RbKCeCl<sub>6</sub> [P-31c, No. 163]; r2SCAN+rVV10; computed direct band gap 1.90 eV
V<sub>4</sub>MoSe<sub>10</sub> [R3m, No. 160]; DFT-HSE06; computed direct band gap 0.48 eV